First-principles data

| Compound | Symmetry | Method | Remark | Formation energy [eV per atom] |
|---|---|---|---|---|
| Na4SiGeO6 | Cm | r²SCAN | doubtful: it includes the strain energy of another functional's geometry | -2.24 |
| LiMoC2 | R-3m | GGA-PBEsol | - | 0.58 |
| SeS5 | C2 | PET-OMat-S+D3(BJ) (machine-learned potential) | - | -0.08 |
| InGaAlP3 | P3m1 | PET-OMAD-S+D3(BJ) (machine-learned potential) | - | -0.32 |
| Sc3InGa2N6 | P2/m | GGA-PBEsol | - | -1.02 |
| W3Ta2MoB2P2 | Pm | GGA-PBEsol | - | -0.41 |
| AlIn3BP5 | Cm | rSCAN | doubtful: it includes the strain energy of another functional's geometry | -0.30 |
| In3PAs2 | Imm2 | PET-OMAD-S (machine-learned potential) | - | -0.20 |
| SnPbFeTaO6 | F-43m | r²SCAN | not the ground state; doubtful: it includes the strain energy of another functional's geometry | -1.95 |
| half-Heusler ScAuSn | F-43m | r²SCAN | doubtful: it includes the strain energy of another functional's geometry | -0.87 |
| Hf2MoWO10 | Cm | LDA | - | -2.96 |
| HfTiV2O8 | P2 | GGA-PBE | - | -2.79 |
| CaHfPt2 | Amm2 | GGA-PBEsol | doubtful: it includes the strain energy of another functional's geometry | -0.86 |
| TiSi3O8 | Immm | LDA | doubtful: it includes the strain energy of another functional's geometry | -3.07 |
| AlIn5P5As | P1 | PET-OMAD-S (machine-learned potential) | - | -0.25 |
| Ba2SnPbO6 | Fm-3m | r²SCAN | doubtful: it includes the strain energy of another functional's geometry | -2.22 |
| Sc2AlN3 | I4/mmm | PET-OMAD-S (machine-learned potential) | - | -1.75 |
| caesium tin iodide | Pnma | revPBE | doubtful: it includes the strain energy of another functional's geometry | -1.01 |
| Ti6NbMoCo16 | I-42m | GGA-PBE | doubtful: it includes the strain energy of another functional's geometry | -0.23 |
| LaNiZn | P-62m | GGA-PBEsol | - | -0.35 |
| NbW2S5Se | Cm | rev-vdW-DF2 | doubtful: it includes the strain energy of another functional's geometry | -1.01 |
| AlInGa6N8 | Cm | LDA | doubtful: it includes the strain energy of another functional's geometry | -0.75 |
| Sc3InO6 | Pc | SCAN | - | -3.35 |
| Mg3Al | P63/mmc | r²SCAN | - | 0.01 |